crystal & symmetry & system & functional & remark & result \\
\hline
gas-phase reaction cyclo[C(CHCHO)CHCHCHCH] → cyclo[C(CHCO)CHCHCHCH] + H & - & - & r2SCAN+rVV10//PBE0-D3(BJ) & - & ΔH$_{rxn}$ at 298 K 283.5 kJ/mol \\
β-Si$_3$N$_4$ & - & interstitial Ir atom, charge +1, spin 1, about S6 symmetry, nucleus: Ir with 6 N at 2.46 Å and 6 Si at 2.81 Å, part of the defect and with the most spin & DFT-HSE06 & transition-metal guests' couplings missed their lab check; the orbital term is left out, and may be large; the isotropic part lacks core polarization; in a test radical the isotropic part was over 25% off the all-electron value & anisotropic ¹⁹³Ir hyperfine constant b (A∥ = a + 2b) -7.51 MHz \\
reaction of the HF$_2$⁻ anion with Ge(OH)$_3$–OGe(OH)$_3$ (model compound for GeO$_2$) that cleaves the Ge–O linkage in water & - & no extra explicit H2O, [etchant] = 1 M, associative mechanism & LC-ωPBE-D3(BJ)/SMD//B3LYP-D4 & this method missed its lab check; the change with temperature is unreliable; the vibrations don't confirm a saddle; with so few waters the barrier may be far off & decadic logarithm of the Eyring–Polanyi rate per bond in s⁻¹ at 80 °C with etchant at 1 mol dm⁻³ 7.9 \\
La$_2$O$_3$ in non-crystalline form & - & reaction La-O + HBr → La-Br + H-O of one molecule with one La-O bond, local geometry of one site picked for a low-energy final state: 2.36 Å bond from the attacked La (6 O ligands) to the leaving O (bound to 3 La, angles to the bond 105° and 114°) & rev-vdW-DF2 on r2SCAN+rVV10 geometries & the same calculation in r2SCAN+rVV10 missed its lab check on reaction energies; a learned potential made the glass; other bonds change too; the search is unsure in glasses with a metal; the molecule falls apart with no barrier; the attacked bond doesn't fully break & reaction energy relative to the gas-phase molecule and the pristine glass (negative = exothermic) -2.51 eV \\
AlP & F-43m & in shear on (111) along [11-2], other stresses relaxed & DFT-r2SCAN & this method missed its lab check; another distortion may set in much earlier & ideal shear strength (ISS) taken as the first peak in true stress 8.00 GPa; normalized ideal shear strength τ$_{max}$/G 0.191 \\
α-cristobalite SiO2(101) with 4.9 single silanols per nm² & - & band of the O-O stretch of OH bonded to Hf and O (one mode per cell) at the reacting site after the step O-HfCl3* + H2O2 → O-HfCl2(OOH)* + HCl (earlier: HfCl4 binds at O-H and loses Cl as HCl), 1.6 nm² cell & HSE06-D3(BJ) & not checked against measurements; the product may have lower forms & infrared intensity per cell for polarization perpendicular to the surface 10 km/mol \\
clean (11$\bar{2}$0) surface of the 4H polytype of SiC & - & surface C atom (bonded to H and 3 Si; level with the adsorbate-free surface's top heavy atom) beside reacted HBr (split into Br (on Si) and H (on C)), surface coverage 0.93 nm⁻² & HSE06 ΔSCF on r2SCAN+rVV10 geometries & its lab check passed, but had no case like this; other products may be lower & C 1s core ionization energy (relative to the vacuum level of the surface with no adsorbate, calibrated using one experimental peak) 288.86 eV; C 1s core-level shift with respect to the substrate line 0.96 eV \\
aqueous cleavage of the Si-Si bond of Si(OH)3-SiH2CH3 (a cluster model of carbon-doped silicon) by water & - & in neat water with 3 additional explicit waters, associative route & ωB97M-V/SMD//B3LYP-D4 & this method missed its lab check & gas-phase electronic contribution to the activation free energy at 25 °C 83.1 kJ/mol; solvation contribution to the Gibbs free energy of activation (implicit solvent, 25 °C) -14.7 kJ/mol; zero-point component ΔE$_{ZPE}$ of the Gibbs activation energy at 25 °C 7.8 kJ/mol; thermal enthalpy component of the free energy barrier at 25 °C -3.9 kJ/mol; entropy correction (-TΔS) to the Gibbs activation energy at 25 °C 50.2 kJ/mol \\
aqueous conversion of [Fe(C4H5NO4)(H2O)3]⁺ (distorted octahedral, sextet, ligand bound by 1 amine N and 2 carboxyl O) to [Fe(C4H5NO4)(H2O)3]⁺ (octahedral, sextet, ligand bound by 1 amine N and 2 carboxyl O) & - & ligand, in any protonation state: iminodiacetate & PBE0-D3(BJ)/SMD//B3LYP-D4 with no outer waters & not checked against measurements & standard free energy change ΔG° at 25 °C 0.3 kJ/mol \\
non-crystalline In-Zn oxide of metal composition In:Zn = 1:3 & - & O atom (bonded to 1 In and 3 Zn at 1.97 to 2.22 Å), quenched structure 5, no defects & LAK on r2SCAN geometries & such values missed their lab check; a learned potential made the glass & ¹⁷O QCC (C_Q) -2.02 MHz \\
orthorhombic Hf0.5Zr0.5O2 between W(001) electrodes with 6.0 more O per nm² & - & O atom (bonded to 1 Zr at 2.12 Å, 2 W at 2.15 to 2.17 Å and 1 La at 2.53 Å; bonded to the added La; 1.5 Å outside the electrode's outer plane that the polarization points towards) at La on Zr's site (2.7 Å into the orthorhombic Hf0.5Zr0.5O2 from the electrode's outer plane that the polarization points towards) in a stack & LAK ΔSCF on r2SCAN geometries & atoms' shifts narrowly missed their lab check; one small model of the interface; the stack has a lower, rebuilt form; includes a wider rearrangement of the stack; the shift's zero is unsure by a few tenths of an eV & O 1s core-level binding-energy shift relative to the mean line 3 to 5.5 Å from the metal in the defect-free orthorhombic Hf$_{0.5}$Zr$_{0.5}$O$_2$ -0.06 eV \\
amorphous In-Zn oxide (In:Zn = 5:1) & - & O atom (bonded to 3 In and 1 Zn; 3.14 Å from the defect) at interstitial H (charge +1; as a hydroxyl; nearest metals Zn at 2.4 Å, In at 2.6 Å, In at 2.7 Å, In at 2.8 Å and Zn at 2.8 Å) & DFT-r2SCAN & such values missed their lab check; a learned potential made the glass & ¹⁷O QCC (C_Q) 2.36 MHz; quadrupolar asymmetry parameter η$_Q$ 0.15 \\
Si$_{28}$B$_{24}$N$_{54}$C$_8$H$_{10}$ model of amorphous SiBCN with 8 at.% hydrogen & - & reaction B-C + CH3OH → B-OCH3 + H-C of one molecule with one B-C bond, for cleavage of one typical B–C bond of length 1.6 Å, B center bound to 2 N and 1 C, departing C bound to 4 B, angles at C of 108°, 118° and 119° to the bond & PBE0-D3(BJ) on r2SCAN+rVV10 geometries & not checked against measurements; the glass is a bond-switching model; this glass's gap and easiest reactions may be those of defects & energy of the unreacted molecule adjacent to the bond vs. the isolated molecule and guest-free glass -0.83 eV \\
a 5-atom Fe cluster on Ag(111) & - & lowest flat-lying form & r2SCAN+rVV10 & - & shortest Fe-Fe bond length in the cluster 2.32 Å; d$_{min}$ to surface Ag 2.59 Å; q$_B$(cluster) 0.95 e; m$_s$ of the cluster (Hirshfeld, net) 16.2 μ_B; adhesion energy relative to the free cluster frozen in its supported geometry (positive = bound) 7.20 eV \\
layered hexagonal (held flat) GaN with Be on 25% of the cation sites and Si on 25% of the cation sites & - & stress-free, one quasi-random Ga24Be12Si12N48 cell & DFT (LDA) & not checked against measurements & relative energy (wurtzite phase = 0) 469.9 meV per formula unit \\
reaction of the HF$_2$⁻ anion with Ti(OH)$_3$–OTi(OH)$_3$ (model compound for TiO$_2$) that cleaves the Ti–O linkage in water & - & 4 additional explicit water molecules, 1 M etchant, pathway in which the metal first binds the incoming group & r2SCAN-D4/SMD//B3LYP-D4 & this method missed its lab check; the change with temperature is unreliable; the metal has fewer neighbors than in many solids, so may react far more easily than its film; the metal may hold too few waters; ωB97M-V's barriers on metals are below measured ones; forms with a further bridge, which can be much lower, were left out & decadic logarithm of the Eyring–Polanyi rate per bond in s⁻¹ at 80 °C with etchant at 1 mol dm⁻³ 6.1 \\
GaN(0001), with three F for every four top Ga atoms, after adsorbing 3.8 HF per nm² & - & removal of one surface atom as GaF3(g), 1.05 nm² cell & rev-vdW-DF2//r2SCAN+rVV10 & not checked against measurements; a rebuilt layer, which a real surface needn't reach; an upper bound; the polar slab has an unscreened field & lowest removal energy found among the sites, with any ligands supplied by the surface 3.90 eV \\
amorphous In-Ga-Zn oxide (In:Ga:Zn = 2:1:3) & - & Ga atom (bonded to 4 O; 3.06 Å from the defect) at an O vacancy holding one H (charge -1; as H on metal; the missing O was bonded to 2 In, 1 Ga and 1 Zn; nearest metals In at 1.8 Å, In at 2.2 Å, Ga at 2.4 Å, Zn at 2.8 Å and Zn at 3.4 Å) & LAK on r2SCAN geometries & such values missed their lab check; a learned potential made the glass; it may ionize in a larger cell; metals trap two of the electrons, and in HSE06 such forms are almost never as stable as charge +1; includes a lasting rearrangement of the glass & ⁷¹Ga quadrupole coupling C_Q (eQV_zz/h) -9.2 MHz \\
transition state in the aqueous cleavage of the Si-O bond of Si(CH=CH2)(CH3)2-OSiH3 (a cluster model of a silylated oxide or low-k film) by water & - & 3 further explicit waters, in pure water, direct path with no adduct; at this point: Si-O forms, Si-O breaks and 4 H transfers & ωB97M-V/SMD//B3LYP-D4 & - & Si(central)–O(leaving) Wiberg index 0.33; central Si atomic charge (IAO) 1.49 e; IAO partial charge of the leaving oxygen atom -1.01 e; Wiberg bond index of the forming Si–O bond 0.51 \\
reaction Ru(Me-amd)2(CO)2* → Ru(CH3NC(CH3)NCH2)(Me-amd)(CO)2* + H* on Ru(10-15) precovered with 5.9 Si per nm² & - & 1.69 nm² cell, Me-amd: N,N'-dimethylacetamidinate & rev-vdW-DF2 & - & r(C···H) of the scissile bond in the transition structure 1.52 Å; magnitude of the TS imaginary frequency with the slab atoms held fixed 841 cm-1; net Bader charge of the adsorbate at the transition state -0.87 e; ΔE$_{ZPE}$‡ for the forward reaction -0.20 eV \\
unsupported (001) nanosheet comprising 8 cationic layers of orthorhombic Pca21-Hf$_{0.5}$Zr$_{0.5}$O$_2$ & - & polarization axis c, Hf/Zr/Hf/Zr plane sequence, bare slab, positive and negative faces refer to the as-cut polarization & r2SCAN+rVV10 & not checked against measurements; the film left that phase as it relaxed, and what it became depends on the search & surface excess energy per unit area relative to the parent crystal, averaged over both sides 1.791 J/m^2; total energy relative to the bulk m-phase (P21/c) 408.8 meV per cation; electron potential energy in vacuum outside the positive polar surface minus that outside the negative one 0.00 eV \\
O vacancy with added N near the amorphous ZrO$_2$/amorphous Al$_2$O$_3$ interface & - & z = 0.1 Å into amorphous Al$_2$O$_3$, with z = 0 at interface 1 & TASK & one site in one model; a metastable level in HSE06; includes a wider rearrangement of the stack; the same calculation in HSE06 missed its lab check & Fermi level above the amorphous ZrO$_2$ VBM at which charge states 0 and -1 have equal formation energy 0.97 eV \\
adsorbate-free CoSi$_2$(111) cut to expose an intact Si-Co-Si sandwich layer & - & C atom (bonded to H, 2 C and Zr) of intact adsorbed ZrCp(NMe2)3, surface coverage 0.91 nm⁻² & PBEsol ΔSCF on r2SCAN+rVV10 geometries & its lab check passed, but had no case like this; partly dissociated, with a bond stretched by over 18%; a charge-transfer final state, so the main line may lie higher & C 1s binding energy (referenced to the Fermi level, calibrated to one measured line) 284.06 eV \\
amorphous mixed oxide of indium, gallium and zinc in the atomic proportions 1:1:2 & - & O atom (bonded to 1 In and 2 Zn; 2.89 Å from the defect) at interstitial H (charge +1; as a hydroxyl; nearest metals Zn at 2.5 Å, Zn at 2.5 Å, In at 2.7 Å, In at 2.7 Å and In at 2.7 Å) & DFT-r2SCAN & such values missed their lab check; a learned potential made the glass; includes a lasting rearrangement of the glass & ¹⁷O QCC (C_Q) 5.44 MHz; quadrupolar asymmetry parameter η$_Q$ 0.81 \\
SiH$_2$I_ad on the NiSi(111) facet terminated by both Ni and Si and already bearing CH$_2$CHCH$_2$ at a surface density of 1.7 nm⁻² & - & slab area 1.16 × 10⁻¹⁴ cm² per cell & r2SCAN+rVV10//rev-vdW-DF2 & the same calculation in rev-vdW-DF2 missed its lab check on clean surfaces & formation energy (gas-phase references: SiH$_4$, HI, H$_2$) -1.95 eV; coverage-induced change in adsorption energy from the clean surface (positive if weaker) 0.01 eV \\
the gas-phase silylation RhCl(PF3)2 + SiHCl3 → Rh(SiCl3)(PF3)2 + HCl & - & - & r2SCAN-D4//ωB97X-D3(BJ) & not checked against measurements; an atom bridges the metal and another atom in the product & heat of reaction ΔH at 298 K 11.3 kJ/mol \\
a bilayer of α-In2Se3-type Al2Se3 (fourfold side down) in AbBcA BaAcB stacking & - & sites lettered from the bottom, anions in capitals & optB86b-vdW & not checked against measurements; rough, as the gap is nearly or fully closed & Δφ (electrostatic potential in vacuum, above minus below) -3326.8 mV; interlayer shear phonon frequency with the layers treated as rigid 13.5 cm-1; interlayer breathing mode frequency in the rigid-layer approximation 26.2 cm-1 \\
H-terminated Ge(100)-(2×1) (one H per dimer atom) & - & etch step (*Ge)2(*GeH)Ge• + HCl(g) → (*Ge)2(*GeH)GeCl + H(g) (the dangling bond taking Cl from HCl), simulation box with 1.28 nm² in-plane area & r2SCAN+rVV10 & - & ZPE correction to the activation energy from the adsorbed state -0.15 eV; vibrational zero-point correction to the saddle-point energy relative to the infinitely separated reactants -0.13 eV; ZPE correction to the reactant adsorption energy 0.02 eV; change in zero-point energy from isolated reactants to isolated products -0.15 eV \\
bare Rh(111) & - & surface Rh atom (bonded to 9 Rh, and to Cl and W of the adsorbate; 0.2 Å above the adsorbate-free surface's top heavy atom; one of 2 alike) beside intact adsorbed WCl5, coverage 1.01 per nm² & r2SCAN on r2SCAN+rVV10 geometries & includes a rearrangement of the slab; may be in another magnetic state; at best metastable, as a reacted form is lower & Bader charge on Rh in the ground state 0.01 e; Rh Bader charge (core-hole state, incl. hole charge) -0.10 e \\
amorphous In-Ga-Zn oxide (In:Ga:Zn = 1:2:1) & - & O atom (neighbours Ga at 1.82 Å (which has 4 O), Ga at 1.89 Å (4 O), Ga at 2.23 Å (5 O); 3.09 Å from the defect) at an O vacancy holding one H (charge -1; as H on metal; the missing O was bonded to 1 In and 2 Zn; nearest metals Zn at 1.7 Å, Zn at 1.9 Å, In at 2.3 Å, Ga at 3.3 Å and Ga at 3.7 Å) & HSE06 on r2SCAN geometries & such values missed their lab check; a learned potential made the glass; metals trap two of the electrons, and in HSE06 such forms are almost never as stable as charge +1 & ¹⁷O QCC (C_Q) 4.52 MHz; quadrupolar asymmetry parameter η$_Q$ 0.67 \\
vapor-phase protonolysis (C5H5)Ru(CO)2Et + CH$_3$CH$_2$OH → Ru(CH$_3$CH$_2$O)(C$_2$H$_5$)(CO)$_2$ + CpH & - & - & r2SCAN-D4//ωB97X-D3(BJ) & the same calculation in ωB97M-V missed its lab check on transition metals' reaction enthalpies & heat of reaction ΔH at 298 K 139.0 kJ/mol \\
unsupported (100) nanosheet comprising 6 cationic layers of orthorhombic Pca21-ZrO$_2$ & - & P along c, 1×2 supercell, clean faces, 1 Ce_Zr per 51 Å² cell, dopants in the subsurface cation layer & r2SCAN+rVV10 & not checked against measurements; the k-mesh can miss a band edge & ionization potential (IP) at the face nearest the dopants 7.52 eV; ionization energy at the surface far from the dopants 7.58 eV; E$_{vac}$ − E$_{CBM}$ at the surface near the dopants 5.45 eV; electron affinity χ on the far side of the film 5.51 eV; calculated band gap (counting any surface states) 2.07 eV \\